Within DD-r²SCAN, interstitial Ir in beta-Si3N4 [P63/m] (net spin 1 μB at charge -2 and 0 μB at charge -3, in a metastable form at charge -3) (remark: one charge is never the lowest (negative U)) is found to have a total mass-weighted distortion ΔQ (-2/-3) of 1.01 amu^½ Å and a largest atom displacement on changing charge state, -2/-3 of 0.08 Å.
tellurium-doped ZrO2 in the polar Pca2_1 phase, Te on 3.12% of cation sites (stress-free, single Zr31TeO64 special quasirandom structure, collective polarization reversal through the nonpolar tetragonal intermediate) was studied in HSE06 on r²SCAN+rVV10 geometries (remark: not checked against measurements), where its polarization reversal barrier equals 52.4 meV per formula unit.
A Li interstitial in GaAs (charge +1, atom: Li with 4 As at 2.50 Å and 6 Ga at 2.89 Å, part of the defect) was studied in PBEsol ΔSCF on r²SCAN geometries (remark: such values missed their lab check, which had only other elements; one k-point can split like atoms by about 0.3 eV; less sure, as charge may have moved towards the hole), where its Li 1s core-level binding energy shift relative to substitutional Li on the Ga site in charge state -2 equals 2.76 eV.
Within r²SCAN+rVV10, the reaction Si-Si + H2O → Si-OH + H-Si of one molecule with one Si-Si bond in a-SiOₓ (x = 1.5, Si44O66 model) (one typical bond, r = 2.33 Å, attacked Si with CN_O = 3 and CN_Si = 1, leaving Si with CN_O = 1 and CN_Si = 3, leaving-atom angles to the bond 104°/108°/114°) (remark: the glass is a bond-switching model) is found to have a calculated E_g(Γ) before the molecule arrives of 3.04 eV, a calculated supercell band gap at Γ with the unreacted molecule nearby of 3.04 eV and a calculated Γ–Γ gap of the periodic cell in the product configuration of 3.09 eV.
Within PBEsol, C on the O site in m-HfO2 (-2 charged defect at the triply coordinated oxygen position) is found to have a shortest C–O interatomic distance of 2.64 Å, a k_stretch(C–O) for the nearest O of 4.6 eV/Å², a separation of carbon from its 2nd nearest neighbouring oxygen atom of 2.70 Å and a k_stretch(C–O) for the 2nd closest O atom to C of 4.5 eV/Å².
electron-impact ion-pair formation from gas-phase GaFBr giving GaBr⁺ and F⁻ was studied in B2GP-PLYP-D3(BJ)//ωB97X-D3(BJ) (remark: not checked against measurements), where its thermochemical reaction threshold ΔE(0 K) equals 9.33 eV.
Within r²SCAN with HSE06 band edges, C on the N site in ordered In0.125Al0.875N [Cm, no. 8] (ordered alloy, Wyckoff position 2a, coordinated by 4 Al at an average distance of 1.92 Å) (remark: the host's gap may be too narrow; this method missed its lab check) is found to have a trap level E_t − E_v (+/0) of 0.58 eV, a trap depth E_c − E_t (+/0) of 3.95 eV, a trap level E_t − E_v (0/-) of 1.76 eV and a trap depth E_c − E_t (0/-) of 2.77 eV.
lone indium atom on a free-standing one-layer GaS membrane with one missing S atom in the top face (adsorption site on approach from below) was studied in r²SCAN+rVV10, where its Bader effective charge of In, positive for electron loss equals 0.73 e, its local magnetic moment on the In atom from Hirshfeld partitioning equals 0.00 μB, its total magnetisation equals 1 μB and its minimum In–S separation equals 2.92 Å.
Within scalar-relativistic Hartree-Fock, the isolated neutral S–Cd diatomic system (state: lowest found, energy reference: free atoms) (remark: not checked against measurements) is found to have a pair interaction energy at an interatomic distance of 0.25 Å of 8206.7 eV, a pair interaction energy at an interatomic distance of 0.3 Å of 5472.2 eV, a pair interaction energy at an interatomic distance of 0.35 Å of 3788.4 eV, a pair interaction energy at an interatomic distance of 0.4 Å of 2652.0 eV, a pair interaction energy at an interatomic distance of 0.45 Å of 1909.2 eV and a pair interaction energy at an interatomic distance of 0.5 Å of 1412.2 eV.
Within r²SCAN+rVV10, XeF2 adsorbed on amorphous SiO2 with 4.1 Si-CH3 per nm² (coverage 0.69 per nm², intact) (remark: one small patch, and a learned potential made the glass; at best metastable, as a reacted form is lower in r2SCAN+rVV10) is found to have a shortest nonbonded distance from Xe of the adsorbed species to O of the substrate surface of 3.19 Å and a largest Xe-F bond length change upon adsorption of 0.016 Å.
The reaction MoCl5 → MoCl4* + Cl* at a full inhibitor layer of butanethiol (bound by BuSH → C4H9S* + ½ H2; 6.1 per nm²), less one molecule per cell, on clean Cu(111) (supercell area of 1.48 nm²) was studied in r²SCAN+rVV10 (remark: not checked against measurements; includes a rearrangement of the surface; the inhibitors move aside, over an unknown barrier; the top may be a constrained point on the way into the layer), where its saddle-point energy relative to the isolated reactants equals -1.33 eV and its ΔE_TS = E_TS(with inhibitor) − E_TS(without inhibitor), best site on each surface equals 2.25 eV.
Within ωB97X-D3(BJ), the saddle point for gas-phase formation of CH3SiH(CH3)SiH3 from SiH2(CH3)2 and SiH2 by insertion (S = 0 pathway, step 2 of 2) is found to have an absolute frequency of the imaginary mode of 132 1/cm and a Hirshfeld fragment charge (first reactant) of 0.14 e.
the decomposition of chemisorbed or physisorbed AlH(CH3)2F to surface-bound AlH(CH3)2 and F on Al/Rh-terminated RhAl(110) was studied in RPBE//rev-vdW-DF2 (remark: this method puts whole depositions too far uphill; a pose with a barely broken bond is lower; a bond is so stretched that an adsorbate may be little more than its pieces), where its surface reaction energy ΔE, each adsorbate in its own cell equals 0.40 eV.
Within ωB97X-D3(BJ), the gas-phase silylation MoF6 + SiHCl3 → Mo(SiCl3)F5 + HF is found to have a change in entropy from reactants to products at 298 K and 1 bar of -5.0 J/(mol K) and a ZPE correction to ΔH_rxn of -2.0 kJ/mol.
Within rev-vdW-DF2, the band of the antisymmetric Si-H stretch of SiH3 bonded to Ge (2 modes per cell) at the reacting site after the step Si2H6(g) → SiH3* + SiH3* (at two bonded surface atoms (bare Ge and bare Ge)) on otherwise H-terminated Si(110) (simulation cell of 1.3 nm²) (remark: not checked against measurements; the product may have lower forms) is found to have an infrared band strength per cell for out-of-plane polarisation of 0.4 km/mol.
Within a collision-limit estimate on CCSD(T)//PBE0-D3(BJ), the gas-phase reaction SiMe3(NC4H8) → SiMe2(NC4H8) + Me (NC4H8: pyrrolidino) (remark: not checked against measurements) is found to have a log10 of an upper bound on the high-pressure rate constant in s⁻¹ at 200 °C of -22.9, a log10 of an upper bound on the high-pressure rate constant in s⁻¹ at 300 °C of -15.7 and a log10 of an upper bound on the high-pressure rate constant in s⁻¹ at 400 °C of -10.6.
H at an interstitial site in a-Ga2O3 (realization no. 2 of the 180-atom cell, electron chemical potential at the CBM, atomic reference ½H2) was studied in HISS (remark: a learned potential made the glass; the activation energy is too high, to judge by measurements), where its sum of the lowest formation energy and the long-range migration barrier, charge +1 equals 1.64 eV.
a free-standing (010) slab of polar orthorhombic (Pca21) Hf0.5Zr0.5O2 with 6 cation layers (polarization along c, alternating Hf/Zr cation planes, biaxially strained by -1.5%, bare surfaces) was studied in one-shot HSE06 on r²SCAN+rVV10 orbitals and geometries (remark: not checked against measurements; the k-mesh can miss a band edge), where its ionisation energy (mean of both faces) equals 8.13 eV, its mean electron affinity of the two faces equals 2.66 eV and its calculated energy band gap (counting any surface states) equals 5.47 eV.
the surface reaction CCHCH2CHC_ads → CCHCHCHC_ads + H_ads on single-crystal Ir(111) was studied in rev-vdW-DF2 (remark: not checked against measurements), where its surface reaction energy ΔE, each adsorbate in its own cell equals 0.12 eV.
A H–N defect pair (H(i)–N(O)) in corundum (Al2O3) (charge -1, spin 1/2, about C1 symmetry, nucleus: Al with 6 O at 1.88 to 1.97 Å and 1 H at 1.93 Å, 1.93 Å from the atom with the most spin) was studied in PBEsol on HSE06 geometries (remark: this charge is never the stable one), where its quadrupole coupling constant C_Q(²⁷Al) equals 0.46 MHz and its spin density integrated over the atom's Voronoi cell equals 0.009 electrons.
The reaction O-H* + AlMe2Cl → O-AlMeCl* + CH4 (first ligand exchange) on hydroxylated monoclinic ZrO2(-111) with 4.5×10¹⁴ cm⁻² bridging OH groups (surface supercell of 1.33 nm²) was studied in RPBE//r²SCAN+rVV10 (remark: r2SCAN+rVV10 missed its lab check on barriers; a lower path may exist), where its surface reaction barrier from the adsorbed reactant, E_act equals 0.58 eV, its energy of the transition state above the separated reactants equals -0.37 eV and its reverse reaction barrier relative to the adsorbed product state equals 2.03 eV.
Within r²SCAN+rVV10, the reaction MoF6 → MoF4* + F* + F* (in which further bonds part too) on clean W(110) (supercell area of 1.13 nm²) (remark: a structure isn't fully relaxed; other bonds change too; the saddle may be that of another motion) is found to have a d_TS(Mo–F) of the bond cleaved in the reaction of 2.26 Å and a lower limit on the imaginary-mode wavenumber at the TS of 56 1/cm.
Within r²SCAN+rVV10, Pca2_1 Hf0.5Zr0.5O2:(Al,Ge) with 6.25% Al and 3.12% Ge on the cation sublattice and 1.56% charge-compensating V_O on the O sublattice (stress-free, single Zr15Hf14Al2GeO63 special quasirandom structure, collective polarization reversal through the nonpolar tetragonal intermediate) (remark: this method missed its lab check; the tetragonal structure is distorted; real films switch at far lower fields) is found to have a forward intrinsic coercive field (maximum-slope estimate from the switching path) of 12.7 MV/cm and an intrinsic coercive field from the maximum slope of the switching path, backward of 6.0 MV/cm.
Within ωB97M-V/SMD//B3LYP-D4, transition state 2 of the Si(OH)F2-OSiH3 + HF2⁻ reaction in aqueous solution (Si–O scission, cluster model of SiO2) (4 further explicit waters, etchant at 1 mol/L, associative path; at this point: Si-F forms and H transfer) is found to have a Wiberg bond index of the Si–O bond to the leaving group of 0.62, an intrinsic atomic orbital partial charge on the central silicon atom of 1.96 e, an IAO charge q(O) of the leaving atom of -1.04 e and a Wiberg bond index of the forming Si–F bond of 0.17.
La-substituted wurtzite Al0.75Sc0.25N (16.7% cation-site substitution) ((0001) layer biaxially strained by -3%, one Al28Sc12La8N48 quasirandom cell, no configurational averaging) was studied in HSE06 on r²SCAN+rVV10 geometries (remark: this method missed its lab check), where its calculated energy band gap (counting any defect levels) equals 3.29 eV.
Within r²SCAN+rVV10//rev-vdW-DF2, surface decomposition of SiH3OCH(CH3)2* to SiH2OCH(CH3)2* + H* on the Si termination of TiSi2(111) in the C54 phase (remark: not checked against measurements) is found to have a surface reaction energy ΔE, each adsorbate in its own cell of -0.52 eV.
Within LAK on r²SCAN geometries, a Zn atom (neighbours O at 1.95, 1.98 and 2.04 Å; H at 1.69 Å; nearest metal Zn at 2.74 Å; 1.69 Å from the defect) at interstitial H (charge 0; as H on metal; nearest metals Zn at 1.7 Å, Zn at 1.7 Å, Ga at 2.9 Å, Zn at 3.0 Å and Zn at 3.1 Å) in a-Ga-Zn-O (cation ratio Ga:Zn = 1:5) (remark: a learned potential made the glass; the structure isn't a minimum in HSE06; this form is never the stable one in HSE06) is found to have a s-projected atomic spin population (PAW sphere) of 0.002 electrons, a p-projected spin density integrated over the atomic PAW sphere of 0.020 electrons and a spin-up minus spin-down d occupation in the atom's PAW sphere of 0.028 electrons.
the gas-phase dissociation Zr(CH2Ph)Cl3⁻ (rearranged) → Zr(CH2Ph)Cl2⁻ (rearranged) + Cl was studied in ωB97M-V//ωB97X-D3(BJ) (remark: not checked against measurements), where its energy change on dissociation at 0 K equals 4.30 eV.
Within r²SCAN+rVV10, monoclinic (P21/c) ZrO2 with Gd on 6.25% and Ga on 6.25% of cation sites and compensating vacancies on 3.12% of O sites (zero pressure, one Zr28Gd2Ga2O62 SQS) is found to have a mean static dielectric constant at fixed strain of 20.3, a smallest eigenvalue of the static ε_r tensor at zero strain change of 17.3, an intermediate principal static dielectric constant at constant strain of 21.1 and a highest principal static k value at fixed strain of 22.5.
Within HSE06, P42/nmc-phase HfO2 whose cation sites are 3.12% Mg and whose O sites are 1.56% vacant, the vacancies compensating the dopant (zero pressure, one Hf31MgO63 SQS) (remark: not checked against measurements; the tetragonal cell is distorted, and is tetragonal only on average) is found to have a calculated energy band gap (counting any defect levels) of 6.00 eV.
Within r2SCAN, an In atom (bonded to 5 O; 2.73 Å from the defect) at interstitial H (charge +1; as a hydroxyl; nearest metals Ga at 2.5 Å, Zn at 2.6 Å, Zn at 2.6 Å, Ga at 2.7 Å and In at 2.7 Å) in amorphous phase of In-Ga-Zn-O with 1:1:2 cation stoichiometry (remark: such values missed their lab check, which had only other elements; a learned potential made the glass; the sign means little, as η is near 1) is found to have a C_Q (e²qQ/h) of ¹¹⁵In of 210 MHz and an EFG asymmetry parameter η of 0.91.
titanium-doped HfO2 in the polar Pca2_1 phase, Ti on 25% of cation sites (zero pressure, one Hf24Ti8O64 SQS) was studied in LDA (remark: not checked against measurements), where its cell length a equals 5.128 Å, its b-axis length equals 4.897 Å and its cell parameter c equals 4.936 Å.